DFT results

Formula & Space group & Functional & ΔH_f [eV atom⁻¹] \\
\hline
hexagonal NbCu2 & #194 & PBEsol & 0.06 \\